tetragonal Na₂H₂S (space group I4/mmm) by r2SCAN shifted to the HSE06 gap → refractive index at 589 nm (across c) 1.84, refractive index at 589 nm (along c) 2.03
Y3Mg2CrS8 (space group R-3m) by r2SCAN shifted to the HSE06 gap → refractive index at 589 nm (across c) 2.47, refractive index at 589 nm (along c) 2.49
rhombohedral BiAuO₂ (space group R-3m) by r2SCAN shifted to the HSE06 gap → refractive index at 589 nm (across c) 2.63, refractive index at 589 nm (along c) 2.41
Cr3TeI6Cl (space group P3m1) by r2SCAN+U+rVV10 shifted to the HSE06 gap → refractive index at 589 nm (across c) 3.60, refractive index at 589 nm (along c) 3.34
trigonal ordered W₀.₅Mo₀.₅Se₁.₅S₀.₅ (space group P3m1) by r2SCAN+rVV10 shifted to the HSE06 gap → refractive index at 589 nm (across c) 4.94, refractive index at 589 nm (along c) 3.38
orthorhombic BaGdCuSe₃ (space group Cmcm) by r2SCAN+rVV10 shifted to the HSE06 gap → refractive index at 589 nm (along a) 2.84, refractive index at 589 nm (along b) 2.74, refractive index at 589 nm (along c) 2.84
triclinic Ag₃ClF₃ (space group P-1) by r2SCAN shifted to the HSE06 gap → refractive index at 589 nm (at 35° from b) 1.44, refractive index at 589 nm (at 15° from c) 1.70, refractive index at 589 nm (at 42° from a) 1.72
monoclinic AlSCl (space group C2/m) by r2SCAN+rVV10 shifted to the HSE06 gap → refractive index at 589 nm (at 48° from c) 1.91, refractive index at 589 nm (at 20° from a) 1.96, refractive index at 589 nm (along b) 1.97
monoclinic K₃SmDy₂S₆ (space group C2/m) by r2SCAN+rVV10 shifted to the HSE06 gap → refractive index at 589 nm (perpendicular to the ab plane) 2.17, refractive index at 589 nm (along a) 2.31, refractive index at 589 nm (along b) 2.31
monoclinic LaTiNbO₆ (space group C2) by r2SCAN shifted to the HSE06 gap → refractive index at 589 nm (nearly perpendicular to the bc plane) 2.10, refractive index at 589 nm (along b) 2.21, refractive index at 589 nm (at 8° from c) 2.24
Mg3PN (space group R-3c) by r2SCAN shifted to the HSE06 gap → refractive index at 589 nm (across c) 2.98, refractive index at 589 nm (along c) 3.00
trigonal Rb₃Li₂HgF₉ (space group P-3m1) by r2SCAN shifted to the HSE06 gap → refractive index at 589 nm (across c) 2.18, refractive index at 589 nm (along c) 2.39